Simulation summary

Ga3AsPN (space group P2_1, no. 4) | GGA-PBEsol | E_mix (ref. Ga3P2N and Ga3As2N, both Cmc21) 2.521 meV atom⁻¹